Calculated properties

Al7GaC2O8 (Cm)
functional: HISS
remark: doubtful: it includes the strain energy of another functional's geometry
mixing energy relative to Al4CO4 and Ga4CO4 in the Cmc21 structure: 0.597 meV/atom

Al3Ga5C2O8 (P1)
functional: hybrid DFT (HSE06)
remark: doubtful: it includes the strain energy of another functional's geometry
mixing energy relative to Al4CO4 and Ga4CO4 in the Cmc21 structure: -3.594 meV/atom